Calculated properties

Q: What does DFT (r2SCAN) give for a Ga atom (bonded to 4 O at 1.81 to 1.99 Å) in amorphous phase of In-Ga-Zn-O with 1:4:1 cation stoichiometry (sample 4, generated by quenching, no defect introduced) (remark: such values missed their lab check; a learned potential made the glass)?
A: The ⁷¹Ga QCC (C_Q) is 30.2 MHz and the EFG asymmetry parameter η is 0.44.

Task: estimate the r2SCAN with HSE06 band edges result for Zr on Si's site in HfSiO4 [I41/amd] (with the pure elements as reservoirs) (remark: not converged with the cell's size; not checked against measurements).
Answer: defect formation energy at mid-gap 1.18 eV and most stable charge state with the Fermi level at midgap 0.00 e